Relaxed structures from a DFT study of interstitial H near the interface of SiO2 on Si0.5Ge0.5(001) strained to Si

They can include metastable forms and reference structures, such as a clean host or a free molecule. Learned potentials proposed many of the starting structures, and made any amorphous part.

A periodic cell (Ge44H7O69Si89, net moment 1 μB), relaxed in r2SCAN:
209
Lattice="10.8886 0 0 0 10.8886 0 0.5626 0.159 30.5215" pbc="T T T"
O 2.877 8.146 0.128
O 8.389 2.654 0.247
Si 4.412 4.13 0.617
Si 1.708 7.067 0.577
Si 3.945 9.311 0.615
Si 1.325 1.227 0.698
Si 7.511 7.331 0.749
Si 9.149 9.085 0.732
Si 7.304 1.521 0.762
Si 9.456 3.769 0.836
Si 2.813 5.371 1.859
Ge 0.147 8.211 1.948
Ge 5.633 8.219 1.928
Ge 5.734 2.781 2.033
Si 8.32 5.48 1.996
Si 2.818 10.866 1.995
Si 8.317 10.804 2.119
Ge 0.12 2.623 2.174
Ge 4.221 1.39 3.342
Ge 4.224 6.741 3.281
Si 1.545 4.066 3.395
Ge 9.728 6.777 3.419
Si 1.486 9.539 3.411
Si 7.03 4.134 3.464
Si 6.898 9.537 3.466
Ge 9.657 1.252 3.572
Si 2.873 8.145 4.7
Si 2.888 2.736 4.805
Ge 5.572 5.421 4.82
Si 8.32 8.177 4.785
Ge 5.543 10.894 4.835
Si 8.332 2.742 4.863
Ge 0.186 5.382 4.852
Ge 0.199 10.804 4.963
Si 4.184 9.461 6.128
Ge 6.954 1.38 6.247
Si 4.194 4.09 6.221
Ge 1.572 6.816 6.213
Ge 7.016 6.782 6.21
Ge 1.657 1.302 6.297
Si 9.704 4.025 6.255
Si 9.61 9.486 6.259
Ge 5.586 2.793 7.641
Si 2.871 5.422 7.643
Si 8.333 5.371 7.626
Ge 5.596 8.185 7.593
Ge 11.011 8.158 7.631
Si 8.285 10.86 7.645
Ge 0.208 2.695 7.681
Si 3.067 10.607 7.884
H 4.018 9.693 8.736
Ge 4.189 6.835 9.045
Ge 9.627 6.775 9.038
Si 6.911 9.563 9.038
Ge 9.611 1.365 9.066
Ge 4.181 1.462 9.059
Si 1.527 4.107 9.061
Si 6.973 4.104 9.061
Si 1.41 9.499 9.099
Si 8.269 8.19 10.391
Si 2.862 2.803 10.479
Si 8.287 2.768 10.483
Ge 5.584 5.438 10.467
Ge 11.017 5.406 10.466
Si 2.817 8.212 10.464
Ge 5.54 10.939 10.458
Ge 10.969 10.859 10.502
Si 9.565 9.482 11.839
Si 4.148 9.595 11.843
Ge 1.547 1.366 11.854
Ge 6.918 1.405 11.898
Si 4.218 4.1 11.893
Si 9.651 4.079 11.887
Ge 1.544 6.773 11.871
Ge 6.991 6.827 11.869
Ge 10.95 8.117 13.215
Ge 5.568 8.265 13.194
Si 8.211 10.811 13.206
Ge 11.059 2.736 13.27
Si 2.904 5.419 13.291
Si 8.329 5.427 13.292
Si 2.853 10.899 13.329
Ge 5.56 2.803 13.384
Ge 9.599 1.26 14.52
Ge 4.259 6.876 14.636
Si 1.443 9.454 14.558
Si 1.579 4.077 14.671
Si 6.892 9.548 14.685
Ge 4.161 1.407 14.83
Si 7.01 4.162 14.753
Ge 9.63 6.788 14.769
Si 10.929 10.73 15.872
Si 8.365 2.671 15.98
Si 2.79 8.187 15.978
Ge 11.115 5.393 16.104
Ge 5.807 5.728 16.126
Si 8.254 8.246 16.088
Si 3.014 3.002 16.232
Ge 5.599 10.896 16.193
O 1.087 0.888 16.579
Si 10.076 3.61 17.261
Si 7.304 1.173 17.43
Si 4.225 4.613 17.362
Si 1.822 6.591 17.397
Si 3.964 9.61 17.381
Si 9.43 9.762 17.378
Si 0.805 2.001 17.724
O 2.298 2.655 17.726
Ge 6.942 7.189 17.782
O 3.061 5.646 17.915
O 8.402 10.937 17.923
H 3.054 10.559 18.084
O 5.013 3.984 18.642
H 9.658 3.992 18.622
O 6.8 2.012 18.738
O 1.111 7.22 18.72
O 9.989 8.967 18.706
Si 5.34 8.557 18.899
O 11.218 1.194 19.044
Si 6.321 3.413 19.392
O 7.549 4.481 19.422
O 9.6 6.416 19.47
Si 10.637 7.675 19.451
Si 8.017 6.033 19.654
O 5.944 9.851 19.738
O 4.773 7.525 20.054
Si 10.933 1.235 20.63
O 5.854 3.124 20.897
O 11.05 8.137 20.945
O 9.342 1.177 20.991
O 0.679 2.61 21.161
O 7.75 6.334 21.243
Si 5.65 10.413 21.234
O 4.66 0.797 21.293
O 0.714 10.779 21.258
O 3.266 2.974 21.526
Si 4.725 2.351 21.749
Si 4.579 7.673 21.661
O 1.598 4.975 21.898
Si 10.946 9.44 21.898
O 7.05 10.897 21.854
O 3.053 7.274 22.01
Si 8.607 0.256 22.118
Si 1.785 3.355 22.064
O 4.944 9.205 22.064
O 9.365 9.715 22.151
O 5.537 6.68 22.495
Si 7.034 6.112 22.685
Si 2.342 6.073 22.826
O 7.011 4.55 23.14
O 5.225 2.528 23.282
O 0.803 9.161 23.294
O 8.755 0.977 23.549
O 1.51 2.837 23.567
O 3.485 5.238 23.613
O 1.354 6.685 23.942
O 7.739 6.961 23.872
Si 6.227 3.502 24.108
H 1.976 3.236 24.309
Si 0.688 8.059 24.466
O 10.043 7.747 24.781
Si 8.112 1.208 25.003
O 7.226 2.563 24.962
Si 3.937 5.117 25.15
O 5.364 4.374 25.167
Si 8.606 7.21 25.213
O 7.213 10.797 25.42
O 2.771 4.195 25.812
O 4.049 6.574 25.826
O 1.395 8.61 25.791
O 9.345 1.431 26.024
O 8.748 5.802 26.02
O 7.97 8.352 26.18
O 5.454 8.829 26.196
Si 6.901 9.548 26.415
H 2.85 10.601 26.366
O 0.796 2.661 26.661
Si 4.567 7.662 26.91
Si 2.174 9.434 26.942
Si 10.188 2.222 27.144
Si 2.072 3.542 27.113
O 9.4 3.603 27.49
Si 9.006 5.181 27.493
O 3.283 8.404 27.565
O 3.17 2.599 27.828
O 5.325 4.157 27.911
O 6.942 10.16 27.921
O 5.449 6.838 28.004
O 1.663 4.748 28.097
O 1.121 9.948 28.063
O 5.442 1.458 28.247
O 10.227 6.025 28.181
O 7.641 5.349 28.339
O 10.374 1.177 28.375
Si 4.616 2.82 28.511
Si 6.054 5.451 28.588
Si 6.195 0.224 28.994
Si 0.617 5.521 29.051
Si 11.039 10.753 29.074
O 9.926 9.73 29.675
O 1.438 6.715 29.768
H 7.777 7.257 29.84
O 5.114 10.216 29.807
O 7.286 0.885 29.98
O 4.457 3.12 30.097
O 10.931 4.466 30.122
H 2.451 2.281 30.21
O 5.771 5.385 30.191
O 0.958 0.318 30.395

A periodic cell (Ge44H7O69Si89, net moment 1 μB), relaxed in r2SCAN:
209
Lattice="10.8886 0 0 0 10.8886 0 0.5626 0.159 30.5215" pbc="T T T"
O 2.841 8.181 0.125
O 8.362 2.682 0.24
Si 4.389 4.158 0.626
Si 1.677 7.099 0.579
Si 3.919 9.334 0.618
Si 1.306 1.24 0.696
Si 7.483 7.357 0.749
Si 9.127 9.109 0.734
Si 7.273 1.552 0.755
Si 9.433 3.792 0.831
Si 2.792 5.415 1.859
Ge 5.599 8.236 1.93
Ge 5.708 2.807 2.043
Si 8.297 5.506 1.988
Ge 0.122 8.238 1.962
Si 2.801 10.892 2.002
Si 8.279 10.832 2.103
Ge 0.091 2.632 2.16
Ge 4.187 6.782 3.312
Ge 4.213 1.397 3.358
Si 1.524 4.088 3.361
Ge 9.7 6.793 3.424
Si 1.478 9.563 3.424
Si 7.008 4.17 3.466
Si 6.872 9.561 3.452
Ge 9.612 1.272 3.557
Si 2.883 2.797 4.77
Ge 0.169 5.386 4.828
Ge 5.545 5.449 4.832
Si 2.852 8.194 4.757
Si 8.277 8.197 4.774
Ge 5.535 10.894 4.85
Si 8.307 2.774 4.854
Ge 0.139 10.82 4.936
Ge 1.528 1.442 6.202
Ge 6.937 1.411 6.237
Si 4.173 4.116 6.241
Si 9.648 4.085 6.248
Ge 1.521 6.822 6.204
Ge 6.95 6.845 6.23
Si 4.145 9.549 6.212
Si 9.555 9.509 6.246
Si 2.86 0.066 7.578
Si 8.287 5.42 7.619
Ge 10.935 8.158 7.596
Si 8.263 10.886 7.64
Ge 5.571 2.796 7.654
Ge 11.027 2.768 7.667
Si 2.853 5.46 7.661
Ge 5.543 8.229 7.653
H 2.684 8.372 7.968
Si 1.738 9.31 8.807
Ge 4.186 1.385 9.029
Ge 9.626 6.764 9.049
Ge 9.677 1.304 9.053
Si 1.55 4.086 9.057
Si 7.015 4.065 9.054
Ge 4.226 6.791 9.106
Si 6.946 9.549 9.056
Si 8.293 8.171 10.411
Ge 0.216 10.749 10.412
Si 8.341 2.719 10.477
Si 2.886 2.75 10.463
Ge 5.642 5.381 10.488
Ge 11.043 5.391 10.459
Ge 5.548 10.889 10.452
Si 2.894 8.177 10.553
Ge 1.566 1.315 11.832
Si 9.627 9.478 11.804
Ge 6.926 1.389 11.876
Si 4.237 4.059 11.88
Si 9.681 4.058 11.881
Ge 1.54 6.761 11.891
Ge 7.019 6.802 11.883
Si 4.193 9.579 11.902
Ge 10.955 8.111 13.232
Ge 5.607 8.232 13.227
Si 8.24 10.794 13.172
Ge 11.081 2.703 13.259
Si 2.928 5.393 13.279
Si 8.36 5.406 13.298
Si 2.876 10.897 13.347
Ge 5.574 2.78 13.386
Ge 9.614 1.237 14.507
Ge 4.278 6.841 14.642
Si 1.47 9.436 14.563
Si 1.61 4.045 14.662
Si 6.944 9.527 14.686
Ge 4.192 1.387 14.845
Si 7.035 4.138 14.75
Ge 9.655 6.764 14.781
Si 10.948 10.713 15.869
Si 8.39 2.647 15.976
Si 2.811 8.16 15.981
Ge 11.15 5.366 16.099
Ge 5.832 5.7 16.133
Si 8.285 8.223 16.102
Si 3.039 2.982 16.24
Ge 5.637 10.871 16.191
O 1.094 0.886 16.569
Si 10.094 3.597 17.258
Si 7.333 1.154 17.434
Si 4.25 4.591 17.374
Si 1.846 6.567 17.407
Si 3.99 9.592 17.37
Si 9.459 9.743 17.386
Si 0.818 1.989 17.726
O 2.314 2.637 17.73
Ge 6.957 7.173 17.789
O 3.089 5.627 17.925
O 8.43 10.918 17.93
H 3.079 10.552 18.057
H 9.665 3.99 18.612
O 6.831 1.999 18.738
O 5.035 3.962 18.655
O 1.128 7.191 18.728
O 10.022 8.955 18.713
Si 5.35 8.546 18.901
O 11.232 1.175 19.043
Si 6.347 3.395 19.401
O 7.569 4.47 19.434
O 9.614 6.406 19.481
Si 10.659 7.658 19.461
Si 8.031 6.023 19.666
O 5.952 9.841 19.739
O 4.769 7.52 20.052
Si 10.949 1.223 20.63
O 5.883 3.099 20.904
O 9.358 1.171 20.995
O 11.068 8.125 20.955
O 0.701 2.599 21.152
Si 5.66 10.403 21.237
O 4.668 0.786 21.299
O 7.76 6.331 21.251
O 0.728 10.769 21.261
O 3.286 2.975 21.512
Si 4.577 7.666 21.659
Si 4.739 2.341 21.751
O 7.062 10.89 21.849
O 1.609 4.967 21.891
Si 10.957 9.432 21.903
O 3.049 7.275 22.012
Si 8.617 0.252 22.119
Si 1.805 3.348 22.055
O 4.955 9.194 22.066
O 9.376 9.71 22.151
O 5.531 6.664 22.483
Si 7.031 6.11 22.689
Si 2.339 6.069 22.824
O 7.012 4.55 23.147
O 5.226 2.527 23.287
O 0.806 9.156 23.304
O 8.758 0.975 23.55
O 1.535 2.825 23.558
O 3.484 5.241 23.616
O 1.34 6.674 23.934
O 7.715 6.972 23.878
Si 6.225 3.503 24.113
H 1.985 3.236 24.303
Si 0.676 8.046 24.467
O 10.029 7.741 24.772
Si 8.112 1.211 25.004
O 7.228 2.567 24.964
O 5.359 4.374 25.17
Si 3.934 5.122 25.153
Si 8.589 7.218 25.217
O 7.209 10.803 25.417
O 2.763 4.208 25.814
O 4.048 6.581 25.826
O 1.379 8.583 25.801
O 9.342 1.434 26.028
O 8.723 5.808 26.022
O 7.965 8.365 26.186
O 5.447 8.838 26.193
H 2.821 10.595 26.341
Si 6.892 9.559 26.417
O 0.779 2.686 26.661
Si 4.56 7.673 26.91
Si 2.155 9.431 26.936
Si 10.177 2.235 27.148
Si 2.053 3.567 27.117
O 9.38 3.612 27.492
Si 8.986 5.189 27.496
O 3.275 8.415 27.563
O 3.143 2.623 27.842
O 5.302 4.177 27.918
O 6.919 10.181 27.92
O 5.44 6.856 28.008
O 1.645 4.781 28.092
O 1.101 9.951 28.052
O 5.409 1.476 28.247
O 10.204 6.042 28.177
O 7.625 5.357 28.346
O 10.372 1.192 28.38
Si 4.591 2.842 28.52
Si 6.039 5.467 28.595
Si 6.168 0.246 28.992
Si 0.595 5.545 29.05
Si 11.031 10.761 29.071
O 9.913 9.746 29.675
O 1.408 6.743 29.771
H 7.75 7.287 29.839
O 5.093 10.237 29.81
O 7.256 0.92 29.971
O 4.435 3.147 30.106
O 10.912 4.487 30.118
H 2.433 2.298 30.212
O 5.757 5.405 30.198
O 0.966 0.314 30.386

A periodic cell (Ge44H7O69Si89, charge -1), relaxed in r2SCAN:
209
Lattice="10.8886 0 0 0 10.8886 0 0.5626 0.159 30.5215" pbc="T T T"
O 2.809 8.224 0.08
O 8.356 2.699 0.216
Si 4.375 4.173 0.627
Si 1.659 7.136 0.554
Si 3.896 9.361 0.595
Si 1.3 1.272 0.7
Si 7.264 1.576 0.744
Si 7.471 7.378 0.744
Si 9.109 9.13 0.737
Si 9.418 3.814 0.822
Si 2.767 5.444 1.826
Ge 5.574 8.259 1.899
Si 2.791 0.024 1.993
Ge 5.705 2.829 2.038
Si 8.283 5.522 1.982
Ge 0.109 8.264 1.951
Si 8.251 10.852 2.097
Ge 0.076 2.665 2.153
Ge 4.195 1.429 3.346
Si 1.506 4.139 3.341
Ge 4.178 6.794 3.286
Ge 9.678 6.823 3.414
Si 1.467 9.584 3.414
Si 6.827 9.582 3.436
Ge 9.594 1.295 3.542
Si 7.002 4.187 3.469
Si 2.868 2.849 4.726
Si 2.85 8.205 4.724
Si 8.237 8.224 4.739
Si 8.301 2.79 4.85
Ge 0.149 5.421 4.83
Ge 5.531 5.461 4.822
Ge 5.503 0.027 4.853
Ge 0.124 10.842 4.918
Ge 6.938 1.409 6.236
Ge 1.539 1.474 6.154
Si 4.168 4.115 6.232
Si 9.649 4.095 6.25
Ge 1.557 6.836 6.197
Ge 6.945 6.856 6.219
Si 4.128 9.526 6.205
Si 9.539 9.508 6.207
Si 2.816 0.057 7.529
Ge 10.944 8.177 7.538
Ge 5.559 2.789 7.648
Si 8.281 5.434 7.611
Ge 5.541 8.239 7.642
Si 8.264 10.877 7.63
Ge 0.146 2.766 7.652
Si 2.844 5.449 7.651
Si 1.268 9.77 8.719
Ge 4.168 1.351 9.01
Ge 9.619 1.361 9.045
Ge 9.653 6.776 9.022
Si 1.547 4.081 9.054
Si 6.989 4.088 9.054
Ge 4.229 6.779 9.089
Si 6.948 9.548 9.052
H 2.176 8.843 9.74
Si 2.894 2.74 10.449
Si 8.305 8.165 10.395
Si 8.304 2.747 10.469
Ge 5.628 5.39 10.486
Ge 11.037 5.378 10.457
Ge 5.545 10.869 10.45
Ge 11.004 10.865 10.455
Si 3.071 7.97 10.776
Ge 1.596 1.318 11.848
Si 9.633 9.451 11.81
Ge 6.936 1.365 11.876
Si 4.244 4.038 11.881
Si 9.687 4.041 11.887
Ge 7.037 6.793 11.877
Ge 1.546 6.655 11.959
Si 4.258 9.546 11.952
Ge 10.982 8.091 13.226
Si 8.256 10.77 13.18
Ge 11.103 2.695 13.263
Si 2.936 5.319 13.326
Si 8.373 5.391 13.298
Ge 5.673 8.226 13.263
Si 2.886 10.862 13.347
Ge 5.594 2.759 13.385
Ge 9.637 1.22 14.507
Ge 4.298 6.82 14.635
Si 1.482 9.413 14.572
Si 1.624 3.992 14.716
Si 6.998 9.513 14.731
Ge 4.204 1.368 14.846
Si 7.052 4.12 14.757
Ge 9.675 6.746 14.785
Si 10.957 10.693 15.875
Si 8.414 2.628 15.977
Si 2.831 8.137 15.982
Ge 11.165 5.348 16.115
Ge 5.84 5.678 16.136
Si 8.329 8.202 16.134
Ge 5.665 10.865 16.195
Si 3.053 2.937 16.274
O 1.112 0.85 16.59
Si 10.118 3.57 17.27
Si 7.359 1.139 17.439
Si 4.261 4.569 17.381
Si 1.863 6.551 17.416
Si 4.011 9.581 17.358
Si 9.484 9.729 17.411
Si 0.84 1.958 17.74
O 2.346 2.583 17.775
Ge 6.968 7.153 17.791
O 3.099 5.603 17.943
O 8.448 10.902 17.956
H 3.106 10.532 18.064
H 9.679 3.953 18.626
O 6.858 1.99 18.746
O 5.053 3.956 18.671
O 1.149 7.181 18.744
O 10.053 8.964 18.757
Si 5.363 8.533 18.89
O 0.357 1.145 19.058
Si 6.367 3.383 19.405
O 7.589 4.458 19.46
O 9.63 6.401 19.494
Si 10.68 7.649 19.476
Si 8.044 6.018 19.666
O 5.961 9.824 19.746
O 4.757 7.517 20.043
Si 10.956 1.2 20.639
O 5.899 3.078 20.909
O 9.364 1.148 20.997
O 11.086 8.101 20.981
O 0.703 2.576 21.171
Si 5.663 10.386 21.238
O 4.675 0.771 21.309
O 7.769 6.336 21.255
O 0.735 10.752 21.284
O 3.293 2.963 21.511
Si 4.569 7.656 21.646
Si 4.748 2.329 21.749
O 1.609 4.95 21.897
Si 10.963 9.413 21.918
O 7.065 10.867 21.861
O 3.042 7.266 22.009
Si 8.621 0.233 22.121
Si 1.813 3.331 22.06
O 4.95 9.18 22.068
O 9.381 9.692 22.164
O 5.521 6.646 22.465
Si 7.025 6.11 22.68
Si 2.337 6.06 22.823
O 7.014 4.551 23.144
O 5.227 2.523 23.289
O 0.805 9.146 23.327
O 8.762 0.971 23.545
O 1.557 2.812 23.567
O 3.487 5.238 23.614
O 1.34 6.66 23.938
O 7.685 6.981 23.877
Si 6.226 3.505 24.109
H 2.005 3.232 24.309
Si 0.665 8.024 24.478
O 10.014 7.711 24.756
Si 8.116 1.215 24.997
O 7.234 2.571 24.957
O 5.36 4.374 25.167
Si 3.937 5.127 25.152
Si 8.568 7.216 25.212
O 7.209 10.81 25.409
O 2.762 4.219 25.814
O 4.054 6.589 25.816
O 1.344 8.55 25.827
O 9.348 1.439 26.017
O 8.685 5.806 26.014
O 7.965 8.376 26.179
O 5.447 8.849 26.181
H 2.784 10.58 26.302
Si 6.89 9.57 26.414
O 0.773 2.706 26.656
Si 4.561 7.684 26.901
Si 2.135 9.426 26.934
Si 10.173 2.245 27.142
Si 2.047 3.585 27.118
O 9.365 3.616 27.478
Si 8.97 5.194 27.488
O 3.274 8.424 27.549
O 3.135 2.638 27.84
O 5.286 4.2 27.907
O 6.913 10.197 27.912
O 5.444 6.872 27.997
O 1.637 4.802 28.086
O 10.195 6.053 28.142
O 1.099 9.964 28.054
O 5.407 1.497 28.216
O 7.616 5.358 28.347
O 10.368 1.202 28.369
Si 4.587 2.857 28.514
Si 6.03 5.481 28.596
Si 6.159 0.27 28.979
Si 0.58 5.571 29.036
Si 11.027 10.777 29.076
O 1.383 6.78 29.742
O 9.906 9.767 29.673
H 7.745 7.306 29.831
O 5.073 10.268 29.786
O 7.244 0.951 29.952
O 4.445 3.152 30.098
O 10.888 4.517 30.099
H 2.427 2.327 30.212
O 5.74 5.422 30.192
O 0.962 0.347 30.378

A periodic cell (Ge44H7O69Si89, charge -1), relaxed in r2SCAN:
209
Lattice="10.8886 0 0 0 10.8886 0 0.5626 0.159 30.5215" pbc="T T T"
O 2.866 8.149 0.111
O 8.379 2.657 0.237
Si 4.401 4.138 0.635
Si 1.696 7.078 0.582
Si 3.935 9.308 0.618
Si 1.32 1.232 0.711
Si 9.141 9.095 0.748
Si 7.285 1.534 0.761
Si 9.446 3.771 0.834
Si 7.502 7.341 0.757
Si 2.802 5.39 1.864
Ge 5.617 8.22 1.935
Ge 5.722 2.785 2.048
Si 8.315 5.484 1.99
Ge 0.146 8.223 1.959
Si 2.812 10.861 1.998
Si 8.279 10.813 2.116
Ge 0.102 2.624 2.174
Ge 4.207 6.756 3.308
Ge 4.219 1.367 3.354
Si 1.533 4.079 3.386
Ge 9.722 6.78 3.418
Si 1.491 9.544 3.433
Si 7.023 4.149 3.471
Si 6.872 9.544 3.477
Ge 9.621 1.256 3.563
Si 2.878 8.168 4.747
Si 2.889 2.755 4.765
Ge 5.567 5.428 4.832
Si 8.31 8.183 4.77
Si 8.319 2.753 4.861
Ge 0.174 5.388 4.853
Ge 0.155 10.81 4.936
Ge 5.523 10.877 4.878
Ge 1.575 1.384 6.223
Si 4.198 4.06 6.214
Ge 1.57 6.809 6.222
Ge 6.997 6.823 6.213
Si 4.153 9.488 6.24
Ge 6.957 1.381 6.251
Si 9.668 4.053 6.262
Si 9.6 9.478 6.254
Si 2.865 5.374 7.621
Si 8.309 5.401 7.619
Ge 5.584 8.178 7.639
Ge 11.005 8.158 7.63
Si 2.837 10.843 7.644
Si 8.283 10.85 7.647
Ge 0.166 2.73 7.665
Ge 5.578 2.763 7.66
Ge 4.179 1.354 9.032
Ge 4.226 6.714 9.021
Ge 9.655 6.749 9.047
Si 1.428 9.563 9.012
Ge 9.621 1.352 9.065
Si 1.533 4.08 9.063
Si 6.993 4.085 9.056
Si 6.937 9.541 9.062
H 4.013 9.338 9.208
Si 3.099 8.456 10.19
Si 2.885 2.75 10.449
Si 8.302 8.171 10.393
Si 8.337 2.786 10.471
Ge 0.214 5.444 10.486
Ge 5.606 5.38 10.479
Ge 10.986 10.844 10.487
Ge 5.581 10.926 10.477
Ge 1.702 6.928 11.734
Si 9.592 9.468 11.839
Ge 1.558 1.353 11.851
Ge 6.951 1.435 11.88
Si 4.212 4.066 11.888
Si 9.701 4.108 11.87
Ge 6.996 6.818 11.861
Si 4.198 9.63 11.906
Si 2.89 5.445 13.223
Ge 11.008 8.093 13.167
Ge 5.587 8.254 13.212
Si 8.229 10.813 13.183
Ge 11.079 2.743 13.259
Si 8.351 5.431 13.278
Ge 5.572 2.8 13.381
Si 2.86 10.906 13.351
Ge 9.619 1.258 14.503
Si 1.607 4.094 14.644
Ge 4.265 6.845 14.617
Si 1.447 9.445 14.552
Si 7.03 4.161 14.739
Ge 9.663 6.801 14.74
Si 6.921 9.547 14.678
Ge 4.176 1.414 14.836
Si 10.941 10.728 15.864
Si 8.379 2.666 15.962
Si 2.805 8.175 15.958
Ge 11.133 5.395 16.082
Ge 5.821 5.719 16.116
Si 8.286 8.246 16.077
Si 3.027 3.017 16.22
Ge 5.617 10.892 16.184
O 1.097 0.883 16.58
Si 10.087 3.616 17.238
Si 7.32 1.173 17.418
Si 4.239 4.618 17.36
Si 1.836 6.589 17.385
Si 3.978 9.601 17.362
Si 9.444 9.765 17.372
Si 0.814 2.01 17.708
O 2.305 2.666 17.716
Ge 6.956 7.19 17.765
O 3.077 5.652 17.92
O 8.415 10.938 17.926
H 3.07 10.545 18.073
H 9.667 3.998 18.6
O 6.815 2.017 18.728
O 5.018 3.988 18.651
O 1.121 7.219 18.712
O 10.003 8.976 18.71
Si 5.35 8.552 18.882
O 11.232 1.213 19.042
Si 6.333 3.414 19.383
O 7.559 4.484 19.43
Si 10.65 7.676 19.44
O 9.61 6.42 19.473
Si 8.023 6.041 19.644
O 5.951 9.846 19.734
O 4.778 7.527 20.047
Si 10.938 1.24 20.622
O 5.87 3.113 20.891
O 11.064 8.135 20.94
O 9.347 1.18 20.987
O 0.679 2.608 21.177
O 7.76 6.34 21.241
Si 5.655 10.409 21.225
O 4.663 0.792 21.292
O 0.717 10.782 21.252
O 3.274 2.974 21.51
Si 4.584 7.673 21.649
Si 4.734 2.349 21.736
O 1.607 4.973 21.897
Si 10.95 9.44 21.885
O 7.053 10.899 21.85
O 3.057 7.278 22.008
Si 8.611 0.256 22.108
Si 1.798 3.353 22.061
O 4.952 9.203 22.062
O 9.368 9.714 22.139
O 5.536 6.675 22.485
Si 7.037 6.115 22.676
Si 2.344 6.077 22.821
O 7.015 4.554 23.137
O 5.222 2.535 23.274
O 0.799 9.167 23.29
O 8.759 0.972 23.544
O 1.541 2.837 23.569
O 3.485 5.246 23.616
O 1.349 6.689 23.931
O 7.727 6.966 23.872
Si 6.226 3.506 24.1
H 2.002 3.245 24.308
Si 0.681 8.061 24.457
O 10.036 7.749 24.771
Si 8.111 1.209 24.996
O 7.225 2.563 24.95
O 5.365 4.375 25.162
Si 3.938 5.12 25.151
Si 8.598 7.216 25.211
O 7.21 10.8 25.413
O 2.772 4.198 25.811
O 4.05 6.577 25.828
O 1.387 8.607 25.785
O 9.342 1.437 26.018
O 8.74 5.809 26.019
O 7.967 8.361 26.177
O 5.45 8.832 26.198
Si 6.896 9.556 26.416
H 2.831 10.603 26.363
O 0.785 2.676 26.658
Si 4.562 7.666 26.914
Si 2.157 9.435 26.94
Si 10.18 2.229 27.144
Si 2.06 3.558 27.115
O 9.385 3.608 27.483
Si 8.994 5.187 27.495
O 3.273 8.408 27.558
O 3.15 2.615 27.839
O 5.309 4.165 27.913
O 6.93 10.177 27.916
O 5.438 6.844 28.01
O 1.648 4.775 28.081
O 1.097 9.944 28.053
O 5.413 1.461 28.242
O 10.211 6.034 28.181
O 7.626 5.353 28.332
O 10.368 1.18 28.369
Si 4.6 2.829 28.521
Si 6.041 5.455 28.598
Si 6.177 0.234 28.995
Si 0.602 5.53 29.054
Si 11.03 10.758 29.078
O 9.916 9.745 29.686
O 1.42 6.723 29.772
H 7.767 7.277 29.845
O 5.106 10.216 29.805
O 7.266 0.912 29.966
O 4.452 3.13 30.103
O 10.92 4.46 30.107
H 2.454 2.291 30.232
O 5.765 5.387 30.197
O 0.971 0.326 30.378
